{"compound": "Pt3Cu", "space_group": "Cmmm, no. 65", "system": "neutral antisite Cu on the Pt sublattice (Cu_Pt) (next to 2 Cu and 10 Pt), simulation box of 32 atoms", "method": "HSE", "electronic density of states near the Fermi level (within about 0.4 eV) [states/eV per atom]": 0.576}
{"compound": "Bi5S8", "space_group": "F-43m, no. 216", "system": "P substituting for S (P_S) (3-fold site), substitution level 1/16", "method": "r²SCAN+rVV10", "remark": "doubtful: the cells may differ in a second way, such as a distortion that only some of them made, so their differences needn't come from the stated change", "electronic density of states near the Fermi level (within about 0.4 eV) [states/eV per atom]": 0.299}
{"compound": "Sr4SbTe3", "space_group": "Pm-3m, no. 221", "system": "Sn substituting for Sb (Sn_Sb), substitution level 1/4", "method": "r²SCAN", "electronic density of states near the Fermi level (within about 0.4 eV) [states/eV per atom]": 0.501}
{"compound": "Mo6IrPt", "space_group": "Pm-3", "system": "Cu substituting for Ir, 1 in 4", "method": "GGA-PBEsol", "electronic density of states near the Fermi level (within about 0.4 eV) [states/eV per atom]": 0.957}
{"compound": "Ti3Mo2Pt", "space_group": "P4/mmm, no. 123", "system": "neutral interstitial H atom (H_i), simulation box of 24 atoms", "method": "OFR2", "electronic density of states near the Fermi level (within about 0.4 eV) [states/eV per atom]": 0.911}
{"compound": "ZrTa2", "space_group": "P63/mmc, no. 194", "method": "r²SCAN", "electronic density of states near the Fermi level (within about 0.4 eV) [states/eV per atom]": 1.418}
{"compound": "CaIr2Ge2", "space_group": "I4/mmm", "system": "Ru substituting for Ir, 1 in 10", "method": "r²SCAN", "electronic density of states near the Fermi level (within about 0.4 eV) [states/eV per atom]": 0.292}
{"compound": "Hf4AlC2Te", "space_group": "P-6m2, no. 187", "system": "neutral Hf monovacancy (V_Hf) (site 1 of 2), simulation box of 32 atoms", "method": "revTPSS", "electronic density of states near the Fermi level (within about 0.4 eV) [states/eV per atom]": 0.318}
{"compound": "BaGaGe", "space_group": "P63/mmc, no. 194", "system": "Ca substituting for Ba (Ca_Ba) (site 2 of 2), substitution level 1/12", "method": "HSEsol", "electronic density of states near the Fermi level (within about 0.4 eV) [states/eV per atom]": 0.363}
{"compound": "SnGe13", "space_group": "Imm2, no. 44", "system": "neutral Ge monovacancy (V_Ge) (site 3 of 7), simulation box of 28 atoms", "method": "GFN1-xTB (tight binding)", "remark": "doubtful: a label or description may not fit the structure that was computed", "electronic density of states near the Fermi level (within about 0.4 eV) [states/eV per atom]": 0.303}
{"compound": "ZnGa5O8", "space_group": "I-4m2, no. 119", "method": "PBEsol+U", "electronic density of states near the Fermi level (within about 0.4 eV) [states/eV per atom]": 0.081}
{"compound": "TiMo3Si2C6", "space_group": "P3m1, no. 156", "system": "N substituting for C (N_C) (site 5 of 6), substitution level 1/24", "method": "r²SCAN+SOC", "remark": "doubtful: the cells may differ in a second way, such as a distortion that only some of them made, so their differences needn't come from the stated change", "electronic density of states near the Fermi level (within about 0.4 eV) [states/eV per atom]": 0.397}
{"compound": "Ba3Sc2NbO9", "space_group": "P-3m1, no. 164", "system": "neutral Ba monovacancy (V_Ba) (site 1 of 2), simulation box of 30 atoms", "method": "r²SCAN+SOC", "electronic density of states near the Fermi level (within about 0.4 eV) [states/eV per atom]": 0.695}
{"compound": "1T-TaS2", "method": "HSE", "electronic density of states near the Fermi level (within about 0.4 eV) [states/eV per atom]": 0.395}
{"compound": "La4IrPdTe2", "space_group": "P2/m, no. 10", "system": "neutral antisite Pd on the Te sublattice (Pd_Te) (site 2 of 2), simulation box of 32 atoms", "method": "HSEsol", "electronic density of states near the Fermi level (within about 0.4 eV) [states/eV per atom]": 0.506}
{"compound": "ordered Zr0.5Ti0.5Pd", "space_group": "P4/mmm, no. 123", "method": "GGA-PBEsol", "electronic density of states near the Fermi level (within about 0.4 eV) [states/eV per atom]": 1.063}
{"compound": "MoCu5", "space_group": "P4/mmm, no. 123", "method": "HSE", "remark": "doubtful", "electronic density of states near the Fermi level (within about 0.4 eV) [states/eV per atom]": 0.378}
{"compound": "A15 V3Al", "method": "TASK", "electronic density of states near the Fermi level (within about 0.4 eV) [states/eV per atom]": 1.001, "spin polarization near E_F [%]": -27.69, "max. atomic spin moment m_s [μ_B]": 0.573}
{"compound": "TiMoAl4", "space_group": "I-4m2, no. 119", "method": "OFR2", "electronic density of states near the Fermi level (within about 0.4 eV) [states/eV per atom]": 0.625}
{"compound": "YB6", "space_group": "Pm-3m, no. 221", "system": "Br substituting for B (Br_B), substitution level 1/24", "method": "GGA-PBEsol", "electronic density of states near the Fermi level (within about 0.4 eV) [states/eV per atom]": 0.123}
{"compound": "Ta2V3W", "space_group": "R-3m, no. 166", "system": "neutral Ta monovacancy (v_Ta), simulation box of 24 atoms", "method": "HSE", "electronic density of states near the Fermi level (within about 0.4 eV) [states/eV per atom]": 0.711}
{"compound": "ScZr2In3", "space_group": "Cmmm, no. 65", "system": "Ti substituting for Sc (Ti_Sc), substitution level 1/6", "method": "GGA-PBEsol", "electronic density of states near the Fermi level (within about 0.4 eV) [states/eV per atom]": 0.796, "spin polarization near E_F [%]": -0.25, "max. atomic spin moment m_s [μ_B]": 0.069}
{"compound": "Fe3CoPtNi3", "space_group": "Fmmm, no. 69", "system": "Cu substituting for Ni (Cu_Ni) (site 1 of 3), 16.7% Cu substitution", "method": "r²SCAN", "electronic density of states near the Fermi level (within about 0.4 eV) [states/eV per atom]": 0.668, "spin polarization near E_F [%]": -60.38, "max. atomic spin moment m_s [μ_B]": 3.061}
{"compound": "La5Pd2Au", "space_group": "I4/mcm", "system": "neutral Au vacancy, 32-atom cell", "method": "HSE", "electronic density of states near the Fermi level (within about 0.4 eV) [states/eV per atom]": 0.891}
{"compound": "NbWTi2C4", "space_group": "R-3m", "system": "neutral W vacancy, 32-atom cell", "method": "AM05", "electronic density of states near the Fermi level (within about 0.4 eV) [states/eV per atom]": 0.295}
{"compound": "SrIrSi", "space_group": "P213, no. 198", "method": "r²SCAN", "electronic density of states near the Fermi level (within about 0.4 eV) [states/eV per atom]": 0.557}
{"compound": "Co7Ge2Si2", "space_group": "P3m1", "system": "neutral O interstitial, 33-atom cell", "method": "HSE", "electronic density of states near the Fermi level (within about 0.4 eV) [states/eV per atom]": 0.184, "spin polarization near E_F [%]": 13.26, "net spin magnetic moment per cell [μ_B]": 27.44, "max. atomic spin moment m_s [μ_B]": 1.841}
{"compound": "Yb3PbO", "space_group": "Pm-3m, no. 221", "system": "Sc substituting for Yb (Sc_Yb), 16.7% Sc substitution", "method": "r²SCAN", "remark": "doubtful: the average over energy may be far from the value at the Fermi level itself, and can even change the other way", "electronic density of states near the Fermi level (within about 0.4 eV) [states/eV per atom]": 1.124}
{"compound": "Ga2Al2N3P", "space_group": "R3m, no. 160", "system": "neutral antisite P on the Ga sublattice (P_Ga) (next to 1 N), simulation box of 32 atoms", "method": "r²SCAN", "remark": "doubtful", "electronic density of states near the Fermi level (within about 0.4 eV) [states/eV per atom]": 0.040}
{"compound": "SrAuCuSi2", "space_group": "I-4m2, no. 119", "method": "HISS", "electronic density of states near the Fermi level (within about 0.4 eV) [states/eV per atom]": 0.248}
{"compound": "In4NAs2Bi", "space_group": "Cm, no. 8", "method": "BEEF-vdW", "electronic density of states near the Fermi level (within about 0.4 eV) [states/eV per atom]": 0.192}
{"compound": "TaW2MoS8", "space_group": "P1, no. 1", "method": "GFN1-xTB (tight binding)", "electronic density of states near the Fermi level (within about 0.4 eV) [states/eV per atom]": 0.333}